Simulation summary

## CH<sub>3</sub>NC(CH<sub>3</sub>)NCH<sub>2</sub>(ads) on NiSi(111) with Ni/Si termination
RPBE//rev-vdW-DF2 results
remark: the same calculation in rev-vdW-DF2 missed its lab check
energy of adsorption (negative = exothermic): -1.87 eV
formation energy (gas-phase references: CH<sub>4</sub>, NH<sub>3</sub>, H<sub>2</sub>): 4.92 eV

## GaCl3 adsorbed on hydroxylated wurtzite ZnO(0001), with 5.6 bridging OH per nm², coverage 0.92 per nm², intact
RPBE-D3//r2SCAN+rVV10 results
remark: not checked against measurements; partly dissociated, with a bond stretched by over 18%; the slab has an unscreened polarization field; counts from the monomer, though the vapour can be largely dimers; at best metastable, as a reacted form is lower in r2SCAN+rVV10; a bond of the surface opens
adsorption energy, defined as E(adsorbate/surface) − E(surface) − E(free adsorbate): -2.73 eV